Simulation summary

[transition-state theory on rev-vdW-DF2//r2SCAN+rVV10] (110) face of molybdenum with a half monolayer of atomic oxygen adsorbed in threefold hollow positions (2×1 periodicity), reaction HfCl4 → HfCl3* + Cl*, A = 1.12 nm², P = 10 Pa (remark: this method missed its lab check on sticking probabilities; an upper limit; no saddle was found): log10 of the net rate per site in s⁻¹, ignoring competing reactions (150 °C) = 4.2, log10 of the net rate per site in s⁻¹, ignoring competing reactions (250 °C) = 4.1, log10 of the net rate per site in s⁻¹, ignoring competing reactions (350 °C) = 4.0, log10 of the net rate per site in s⁻¹, ignoring competing reactions (450 °C) = 2.2
[transition-state theory on HSE06-D3(BJ)//r2SCAN+rVV10] amorphous Al2O3 film surface with an areal OH density of 7.2/nm², reaction Mo(C6H6)2 → Mo(C6H6)* + C6H6 at a full inhibitor layer of acetic acid (bound by AcOH + OH* → C2H3O2* + H2O; 5.4 per nm²), less one molecule per cell,, A = 1.11 nm², P = 10 Pa (remark: not checked against measurements; a lower path may exist; a structure isn't fully relaxed; an unconfirmed saddle; one patch of a glass that a learned potential made; the reference layer relaxed to a lower form; the separated products may be too high; the slab has a lower form; with estimated vibrations): log10 of the net rate per site in s⁻¹, ignoring competing reactions (150 °C) = -24.1, log10 of the net rate per site in s⁻¹, ignoring competing reactions (250 °C) = -18.8, log10 of the net rate per site in s⁻¹, ignoring competing reactions (350 °C) = -15.3
[transition-state theory on optB88-vdW//r2SCAN+rVV10] amorphous SiO2 film surface with an areal OH density of 4.1/nm², reaction O-H* + MoO2Cl2 → O-MoO2Cl* + HCl at a full inhibitor layer of butyltrihydroxysilane (bound by Si(nBu)(OH)3 + H* → SiC4H11O2* + H2O; 2.8 per nm²), less one molecule per cell,, A = 1.45 nm², P = 10 Pa (remark: not checked against measurements; one patch of a glass that a learned potential made; the slab has a lower form; with estimated vibrations): log10 of the net rate per site in s⁻¹, ignoring competing reactions (250 °C) = 4.1, log10 of the net rate per site in s⁻¹, ignoring competing reactions (400 °C) = 3.4, log10 of the net rate per site in s⁻¹, ignoring competing reactions (550 °C) = 2.6
[transition-state theory on optB88-vdW//r2SCAN+rVV10] bare Ru(0001) surface, reaction [C2H5S]* + Ru(tmm)(CO)3 → [C2H5S]Ru(tmm)(CO)2* + CO (Ru(tmm)(CO)3 = tricarbonyl(trimethylenemethane)ruthenium) at a full inhibitor layer of ethanethiol (bound by EtSH → C2H5S* + ½ H2; 6.3 per nm²), A = 1.57 nm², P = 10 Pa (remark: not checked against measurements; from a constrained structure, not a true saddle; the final products' energy is unknown; with estimated vibrations): log10 of the net rate per site in s⁻¹, ignoring competing reactions (150 °C) = -56.0, log10 of the net rate per site in s⁻¹, ignoring competing reactions (250 °C) = -45.5, log10 of the net rate per site in s⁻¹, ignoring competing reactions (350 °C) = -38.4
[transition-state theory on optB88-vdW//r2SCAN+rVV10] a-Si3N4 surface bearing 4.3 NH2 groups and 4.3 NH groups per nm², reaction [C2H4S2]H* + MoO2Cl2 → [C2H4S2]MoO2Cl* + HCl at a full inhibitor layer of 1,2-ethanedithiol (bound by ethanedithiol + NH2* → C2H5S2* + NH3; 3.4 per nm²), less one molecule per cell,, A = 1.16 nm², P = 10 Pa (remark: not checked against measurements; its edge-sharing tetrahedra may be unusually reactive; one patch of a glass that a learned potential made; the reference layer relaxed to a lower form; the slab has a lower form; with estimated vibrations): log10 of the net rate per site in s⁻¹, ignoring competing reactions (250 °C) = -1.4, log10 of the net rate per site in s⁻¹, ignoring competing reactions (400 °C) = -1.2, log10 of the net rate per site in s⁻¹, ignoring competing reactions (550 °C) = -1.1
[transition-state theory on optB88-vdW//r2SCAN+rVV10] bare W(110), reaction [CH3S]* + MoCl5 → Cl* + [CH3S]MoCl4* at a full inhibitor layer of methanethiol (bound by MeSH → CH3S* + ½ H2; 8.1 per nm²), 1.48 nm² cell, gas at 10 Pa (remark: not checked against measurements; a lower path may exist; a product has no bond to the surface, and might desorb; each molecule is taken to wait as the bound ion; from a constrained structure, not a true saddle; the adsorbed precursor is ionized, so this holds only at about one per cell; with estimated vibrations): log10 of the net rate per site in s⁻¹, ignoring competing reactions (250 °C) = -17.9, log10 of the net rate per site in s⁻¹, ignoring competing reactions (400 °C) = -11.3, log10 of the net rate per site in s⁻¹, ignoring competing reactions (550 °C) = -8.1
[transition-state theory on rev-vdW-DF2//r2SCAN+rVV10] bare Cu(111) surface, reaction SiH2I2 → SiH2I* + I* at a full inhibitor layer of butanethiol (bound by BuSH → C4H9S* + ½ H2; 6.1 per nm²), A = 1.48 nm², P = 10 Pa (remark: not checked against measurements; a higher saddle may lie on the way; no saddle was found; other bonds change too; the inhibitors move aside, over an unknown barrier; the product can fall back, so it assumes a further step that takes 1 s; the products lie above the transition state; with estimated vibrations): log10 of the net rate per site in s⁻¹, ignoring competing reactions (250 °C) = -31.2, log10 of the net rate per site in s⁻¹, ignoring competing reactions (400 °C) = -27.0, log10 of the net rate per site in s⁻¹, ignoring competing reactions (550 °C) = -24.2